1. clean W(110) vs. a-Si₃N₄, σ(NH₂) = 4.3 nm⁻², σ(NH) = 4.3 nm⁻², initial uptake of Mo(C6H6)2 after the inhibitor bis(dimethylamino)dimethylsilane (100 Pa; a full layer wherever it stays), under 10 Pa of precursor: transition-state theory on rev-vdW-DF2//r2SCAN+rVV10 (no better than guessing on published processes) (remark: this method missed its lab check on sticking probabilities; first steps on ideal surfaces, not a film's selectivity; one patch of a glass that a learned potential made; the limits are for a further step that takes 1 s or no time; the slab has a lower form; this approach missed its lab check on selectivity; uptake on Si3N4 may be too low; uptake on W(110) is rough) lower limit of log10 of the uptake rate on W(110) over that on Si3N4 (150 °C) 8.6, lower limit of log10 of the uptake rate on W(110) over that on Si3N4 (250 °C) 7.1, lower limit of log10 of the uptake rate on W(110) over that on Si3N4 (350 °C) 6.0, upper limit of log10 of the uptake rate on W(110) over that on Si3N4 (150 °C) 12.2, upper limit of log10 of the uptake rate on W(110) over that on Si3N4 (250 °C) 9.8, upper limit of log10 of the uptake rate on W(110) over that on Si3N4 (350 °C) 8.2